Task: estimate the r2SCAN result for an In atom (bonded to 4 O and 1 H; to 5 O without the defect; 1.89 Å from the defect) at an O vacancy holding one H (charge +1; as H on metal; the missing O was bonded to 1 In and 2 Ga; nearest metals Ga at 1.6 Å, In at 2.2 Å, Ga at 2.8 Å, In at 3.4 Å and Ga at 3.6 Å) in amorphous In-Ga oxide (In:Ga = 1:1) (remark: not checked against measurements; a learned potential made the glass; includes a lasting rearrangement of the glass; without the cell's charged background, about 0.2 eV higher per unit of positive charge; with the core hole its sign may differ).
Answer: initial-state In 1s binding-energy shift (relative to its element's mean in the defect-free film) 0.86 eV and initial-state In 1s binding-energy shift (relative to the same atom without the defect) 0.68 eV

Task: estimate the rev-vdW-DF2 result for the band of the rock of CH3 bonded to N (mixed with the antisymmetric N-C stretch of CH3 bonded to N; the 3rd highest in wavenumber of 3 such; 6 modes per cell) at the reacting site after the step O-H* + Hf(NMe2)4 → O-Hf(NMe2)3* + HNMe2 on germanium (100)-(2×1) surface with one OH group and one hydrogen atom per dimer and the groups lined up on one side of the row (1.3 nm² supercell) (remark: the product may have lower forms).
Answer: harmonic wavenumber (intensity-weighted mean) 1048 cm-1

Q: What does HSE06 + one-dimensional multiphonon theory give for Si on Al's site next to a vacancy of N in wurtzite AlN (space group P63mc) (net spin 0 μB at charge +2 and 1 μB at charge +1) (remark: the pair isn't bound at some charges; from an extrapolated curve; other routes probably dominate; such values missed their lab check badly, and real capture can be far faster)?
A: The direct multiphonon capture cross-section at 300 K (electron capture at charge +2) is 3.7e-19 cm², the direct multiphonon capture cross-section at 150 K (electron capture at charge +2) is 1.4e-19 cm², the direct multiphonon capture cross-section at 450 K (electron capture at charge +2) is 1.5e-18 cm², the direct multiphonon capture coefficient at 300 K (electron capture at charge +2) is 7.9e-12 cm³/s and the activation energy of the capture cross-section near 300 K (electron capture at charge +2) is 0.07 eV.

Q: What does rev-vdW-DF2 give for the band of the torsion of OH bonded to Mo (mixed with the bend of OH bonded to two Al; antisymmetric Al-O stretch of OH bonded to two Al; one mode per cell) at the reacting site after the step O-MoF5* + H2O → O-MoF4(OH)* + HF (earlier: MoF6 binds at O-H and loses F as HF) on hydroxyl-covered (0001) face of alpha-Al2O3 with 15.3 bridged OH groups/nm² (1.4 nm² supercell) (remark: such values missed their lab check in r2SCAN+rVV10; the product may have lower forms; less sure, as it couples to atoms that were held)?
A: The harmonic wavenumber is 534 cm-1.